Simulation summary

Q: What does RPBE give for ordered Cs0.5Rb0.5ZnBr3 [P-6m2, #187]?
A: The volume is 34.3 Å³ per atom.

Q: What does PET-MAD-S 1.6+D3(BJ) (machine-learned potential) give for a neutral As_In center (next to 2 As and 2 Sb) in ordered In0.5Al0.25Ga0.25As0.75Sb0.25 [Pm, #6] (32-atom supercell, referenced to the pure elements)?
A: The defect formation enthalpy ΔHf is 1.33 eV.

Task: estimate the r2SCAN meta-GGA result for As substituting for Se in a sheet of NbSe2 (under -0.75% of biaxial strain in its plane, 12.5% As).
Answer: DOS within ~0.4 eV of EF 0.700 states/eV per atom

Task: estimate the r2SCAN meta-GGA result for TiHfZrSr3O9 [Amm2, #38].
Answer: heat of formation -3.60 eV/atom

Q: What does GGA-PBEsol give for a neutral Bi vacancy (site 1 of 2) in PbBi2TiO6 [R3] (30-atom cell, from the pure elements)?
A: The defect formation enthalpy ΔHf is 3.73 eV.

Task: estimate the PET-OMAD-S+D3(BJ) (machine-learned potential) result for the (11-20) surface of Al2InP3 [P3m1, #156] (t_film = 5.9 Å).
Answer: γ_surf 1.18 J/m^2

Task: estimate the GGA-PBE result for Nb3S4 [P63/m].
Answer: a-axis length 9.647 angstrom and lattice parameter c 3.384 angstrom
Experimentally, it has a = 9.583, c = 3.376 Å (hexagonal).

Task: estimate the MACE-MPA-0 (machine-learned potential) result for SnHf3Si2Ge2O16 [Pmm2, #25].
Answer: S-wave velocity of the polycrystalline material 3.947 km/s and θD from elastic constants 594.4 K